Simulation summary

Crystal, Space group, System, Functional, Remark, Result
"Cl transfer from adsorbed SiH2Cl2 to the surface, leaving adsorbed SiH2Cl, on Si-terminated C54-TiSi2(111) already bearing 10.3 CH3 per square nanometer", -, A = 1.36 nm², harmonic transition-state theory on r2SCAN+rVV10//rev-vdW-DF2, "the same calculation in rev-vdW-DF2 missed its lab check on clean surfaces' barriers; the surface itself rearranges; the layer rearranges into a higher form than its reference, and a lower one may exist; an adsorbed state may be short-lived; the layer has a lower arrangement that the search missed; the layer rearranges into a lower form than its reference; may include a further rebuilding of the surface; the barrier may be too low, as DFT didn't follow the whole path; may be too fast, as any rise to the separated fragments isn't counted", "300 °C reverse rate constant per site at unit coverages, log10(k/s⁻¹) 1.8"
the reaction MoHCp2* → MoH(Cp)* + (Cp)* on Mo/N-terminated β-Mo2N(001), -, -, harmonic transition-state theory on RPBE//rev-vdW-DF2, "an adsorbate's ring lies on the surface, and has nearly left its metal; no saddle, as the path falls straight to the products", base-10 logarithm of the forward reaction rate constant in s⁻¹ at 200 °C 13.0; base-10 logarithm of the forward reaction rate constant in s⁻¹ at 300 °C 13.0; base-10 logarithm of the forward reaction rate constant in s⁻¹ at 400 °C 13.0
decomposition of surface-bound N2O to surface-bound NO and N on Ir(111) with 2.9 coadsorbed PF3 per nm², -, A = 1.03 nm², harmonic transition-state theory on r2SCAN+rVV10//rev-vdW-DF2, "the same calculation in rev-vdW-DF2 missed its lab check on clean surfaces' barriers; the barrier may be too high, as the path starts above the reactants' lowest state; the saddle has no imaginary mode on a rigid slab; an earlier saddle may be higher", "base-10 logarithm of the forward reaction rate constant in s⁻¹ at 200 °C 7.3; base-10 logarithm of the forward reaction rate constant in s⁻¹ at 300 °C 8.3; base-10 logarithm of the forward reaction rate constant in s⁻¹ at 400 °C 9.0; 300 °C reverse rate constant per site at unit coverages, log10(k/s⁻¹) -1.9; log10 of the unblocked reaction probability per gas-surface encounter at 300 °C (no blocking by the layer) -1.0"
O vacancy with added N near the Al2O3/As-terminated In0.5Ga0.5As(001) interface, -, "1.0 Å into amorphous Al2O3 from interface 1, the upper As-terminated In0.5Ga0.5As(001) face against Al2O3", HSE06, one site in one model; a metastable level; this method missed its lab check, +1/0 CTL relative to the In0.5Ga0.5As VBM 0.04 eV
amorphous HfAl2O5 with one added Ti atom, -, "q = 0, cell-to-cell mean", DD-PBE0 on r2SCAN geometries, not checked against measurements; a learned potential made the glass; an electronic state is unsure; a lower path may be missing; charge or spin leaves the guest in some cells, "effective migration barrier over 10 Å, measured from the lowest site 3.07 eV"
phosphorus in place of an titanium atom in amorphous Ti38B25N37, -, average over sites, RPBE on r2SCAN geometries, not checked against measurements; a learned potential made the glass; some hops don't start from their lowest state; sites were chosen for an easy hop of the host's atom, barrier to jump into a neighbouring Ti vacancy 1.14 eV
A-type lanthanum oxide, -, "fluorine dopant on an oxygen site, O site with 6 La ligands, mean bond length 2.73 Å, net spin moment 0 μB when the charge is +1 and 1 μB when it is 0", DD-r2SCAN, such values missed their lab check, "lattice relaxation energy in charge state +1, starting from the relaxed structure of charge state 0 1.07 eV; Huang–Rhys factor on the q = +1 potential energy surface, starting from the q = 0 structure 30; effective phonon energy ħΩ in charge state +1, along the +1/0 configuration coordinate 30 meV; effective phonon energy ħΩ in charge state 0, along the +1/0 configuration coordinate 28 meV"
MgZn3Se4, P-43m, "Bi on Zn's site, an ordered alloy, with the pure elements as reservoirs", r2SCAN with HSE06 band edges, not converged with the cell's size; not checked against measurements, defect formation enthalpy with the Fermi energy at midgap 2.07 eV; ground-state defect charge for EF − EV = Eg/2 1 e
Sb segregated to the coincidence interface between Mo(110) and TiN(001), -, "one solute per 0.84 nm² of interface, lattice-matched at 12:10 surface cells with a 26.2° twist, mismatch strain of -1.9% and -4.1% taken up by TiN", r²SCAN, "not checked against measurements; an idealized interface, with no sites tried inside the TiN; the fracture surfaces are metastable", "ΔE_seg^s, bulk Mo substitutional site → TiN fracture surface (negative if segregation is favored) -0.35 eV"
bare monoclinic ZrO2(001), -, "surface Zr atom (bonded to 6 O, and to O of the adsorbate; 1.1 Å below the adsorbate-free surface's top heavy atom) beside reacted acetylacetone (enol) (split into C5H7O2 (on Zr) and H (on O)), coverage 0.93 per nm²", r2SCAN ΔSCF on r2SCAN+rVV10 geometries, "its lab check passed, but had no case like this; the surface is metastable, as it has a lower form; its calibration, in a metal, may not carry over; other products may be lower; less sure for a transition metal in a compound", "Zr 3d5/2 core ionization energy (relative to the vacuum level of the surface with no adsorbate, calibrated using one experimental peak) 187.18 eV"
amorphous Ga2O3, -, "Ga atom (with a share of the trapped electrons; neighbours O at 1.89, 1.96, 1.97 and 2.17 Å; nearest metal Ga at 2.78 Å; 1.66 Å from the defect) at an O vacancy (charge 0; the missing O was bonded to 3 Ga; nearest metals Ga at 1.4 Å, Ga at 1.7 Å, Ga at 2.5 Å, Ga at 3.3 Å and Ga at 3.4 Å)", LAK on r2SCAN geometries, such values missed their lab check; a learned potential made the glass, C_Q(⁷¹Ga) -12.3 MHz; quadrupolar asymmetry 0.70
AlAs (aluminum arsenide), F-43m, "tensile axis ∥ [221], all other σij = 0", r²SCAN, -, lateral strain ε_lat parallel to [1-10] at 15% axial extension -0.4 %; lateral strain ε_lat parallel to [1-10] at 17.5% axial extension -0.4 %; lateral strain ε_lat parallel to [1-10] at 20% axial extension -0.3 %; lateral strain ε_lat parallel to [1-10] at 22.5% axial extension -0.3 %
Pd2Si (palladium silicide), P-62m, "bismuth dopant on a palladium site, lowest-energy inequivalent site", optB86b-vdW on r2SCAN geometries, not checked against measurements, "defect formation energy of dissolved Bi, chemical potentials fixed by bulk Bi and bulk Pd 2.37 eV"
HfSiO4 (hafnium silicate), I41/amd, "pair made of a fluorine dopant on an oxygen site and an yttrium dopant on a hafnium site, charge 0, Cs symmetry, local vibrational mode: the only one, mainly a stretch of Si-F, in a phonon gap", r²SCAN, "its lab check passed, but had no case like this", harmonic frequency 757 1/cm; harmonic frequency with one ²⁸Si atom 1.65 Å from the defect's F replaced by ³⁰Si 748 1/cm
HF2⁻/NH4⁺ attack on the Si–N bond of Si(OSiH3)2(NH2)–NHSiH3 (SiON cluster model) in water, -, "1 M pre-complexed etchant, +3 explicit H2O, associative route", r2SCAN-D4/SMD//B3LYP-D4, this method missed its lab check, free energy of adduct intermediate IM3 with respect to the isolated reactants at 25 °C -32.2 kJ/mol; G(TS4) − G(separated reactants) for Si-N cleavage at 25 °C -11.9 kJ/mol; ΔG(separated reactants → product complex) at 25 °C -54.6 kJ/mol
bare Al(111), -, "surface Al atom (bonded to 6 Al, and to Cl of the adsorbate; 0.4 Å above the adsorbate-free surface's top heavy atom; one of 2 alike) beside reacted Cl2 (split into 2 × Cl (on Al)), coverage 0.91 per nm²", RPBE ΔSCF on r2SCAN+rVV10 geometries, "its lab check passed, but had no case like this; other products may be lower", "Al 2p3/2 core-level binding energy (CLBE, Fermi-level reference, aligned to one measured peak) 73.02 eV; binding energy offset of the aluminum 2p3/2 photoemission peak from the substrate's own peak 0.38 eV"